Computed values

Ru$_{2}$Ta$_{2}$CN in Pm | r2SCAN | mean distance d$_{avg}$ of the 3 nearest atoms from the Ta site: 2.127 angstrom